DFT results

At the DFT (PBEsol) level, Sc2InAlN4 [P4/mmm] shows a theoretical band gap of 0.77 eV.
At the DFT-LDA level, trigonal GeBi₂Sb₂Te₇ [No. 156] (+0.75% shear strain between [1-100] and [0001]) shows a theoretical smallest direct gap of 0.208 eV.